First-principles data

According to r2SCAN on r2SCAN+rVV10 geometries, a Hf atom (in Cl2HHfO; bonded to O and 2 Cl, and to 2 O of the surface) of the adsorbed product of the step O-HfCl3* + H2O → O-HfCl2(OH)* + HCl (earlier: HfCl4 binds at O-H and loses Cl as HCl) on amorphous HfO₂ with a surface OH density of 6.7 nm⁻² (adsorbed at a surface density of 0.84 × 10¹⁴ per cm²) (remark: one small patch, and a learned potential made the glass; the product may have lower forms) has a Bader charge of Hf (ground state) of 2.49 e, a Bader charge of Hf (with the core hole, counting its charge) of 2.59 e and an adsorbate's gain of Bader electrons with the core hole (which overstates the charge transfer) of 0.43.